Simulation summary

## O vacancy with 2 N replacing 2 neighboring O near the a-SiO2/a-InGaZnO4 interface (model 2), 1.2 Å into the amorphous InGaZnO4 from interface 1
r²SCAN results
remark: one site in one model; the glass itself may hold the carrier; includes a wider rearrangement of the stack; the same calculation in HSE06 missed its lab check
Fermi level above the amorphous InGaZnO4 VBM at which charge states +1 and 0 have equal formation energy: 0.50 eV